Calculated properties

When the (001) surface of Ru5Al4Ge in P4/mmm (ending in half a plane of Ge over Ru) is calculated with r2SCAN, the change in distance of the outermost Ge atoms from the slab midplane on relaxation is -0.29 angstrom.

When a (100) slab of orthorhombic Sb6O7(SO4)2 in Ccc2 (O termination above O, S, SbO, O, O, O, Sb, Sb and O) is calculated with r2SCAN, the change in distance of the outermost O atoms from the slab midplane on relaxation is -0.42 angstrom.